DFT results

With GGA-PBEsol, we obtain for RuHfCa2O6 in I4/m, tetragonal (on the lattice of Sr2HfRuO6) a net magnetization of 0.20 μB/atom.
Calculations on Pd2CoNiO4 in P2/m (-1.5% uniaxial strain along [001]) with GGA-PBEsol yield a net magnetization of 0.11 μB/atom.